SbGaSeTe$_{2}$ (R3m), at 1 GPa by r2SCAN+D3(BJ) → atomic volume 27 A^3/atom
C$_{3}$H$_{20}$N$_{4}$S$_{10}$ (Fmm2), at 1 GPa by HSE06+D3(BJ) → calculated min. direct gap 2.537 eV